DFT results

ordered Mg0.2Zn0.8Se0.6Te0.4 in R3m ((0001) biaxial strain, ε = +1%) was studied in DFT-HSE06, where its lowest optical-branch frequency at the BZ center (negative for an imaginary mode) equals 29.41 cm-1. ordered Ga0.75Al0.25P0.25As0.75 in Pmm2 ((001) biaxial strain, ε = -3%) was studied in DFT-PBEsol, where its lowest optical-branch frequency at the BZ center (negative for an imaginary mode) equals 64.17 cm-1.